An O atom (bonded to 2 In and 1 Ga; 3.79 Å from the defect) at an O vacancy (charge +2; the missing O was bonded to 2 In and 1 Zn; nearest metals In at 2.0 Å, In at 2.1 Å, Zn at 2.8 Å, Zn at 3.5 Å and Ga at 3.6 Å) in InGaZnO₄ with an amorphous structure was studied in r²SCAN (remark: such values missed their lab check; a learned potential made the glass; includes a lasting rearrangement of the glass), where its ¹⁷O QCC (C_Q) equals 4.44 MHz and its asymmetry parameter η of the electric field gradient tensor equals 0.28.